First-principles data

| compound | space group | method | electron MFP at 300 K [nm] |
|---|---|---|---|
| VRu3Ir2 intermetallic | P-62m | phonons alone in PBEsol, at 300 K | 8.2 |
| lutetium scandium hafnium nitride Lu7ScHf6N14 | R-3 | phonons alone in PBEsol, at 300 K | 11.6 |